Simulation summary

Formula; Symmetry; Case; Functional; ΔE_f [eV per atom]
Sr2ScAsO6; Fm-3m; -; DFT-r2SCAN; -2.89
Ru2 Tc1 Ti3; Cmmm, No. 65; -; DFT-r2SCAN; -0.76
Fe1 Ni1 P6; C2/m, No. 12; -; DFT-r2SCAN; -0.40
Br6 Ca1 Cs2 Sn1; P2₁/c, No. 14; -; r²SCAN+rVV10; -1.80
Bi6 Eu1 Ge5 Te15; P31m, No. 157; -; r²SCAN+rVV10; -0.28
LiCd2AlS4; P21; -; r²SCAN+rVV10; -1.07
Cu1 S2 Y1; Pnma, No. 62; -; DFT-r2SCAN; -1.60
ordered Sr₀.₂₅Ca₀.₇₅Se; R-3m, No. 166; -; r²SCAN+rVV10; -2.34
Fe9 Mo1 Sb3; Ama2, No. 40; -; DFT-r2SCAN; 0.14
Te2 Ti3; I4/mmm, No. 139; -; r²SCAN+rVV10; -0.64
Ge1 Sc2 Se4; Fd-3m, No. 227; no spin; r²SCAN+rVV10; -1.39
Cd(NH3)2F2; C2; -; r²SCAN+D4; -0.98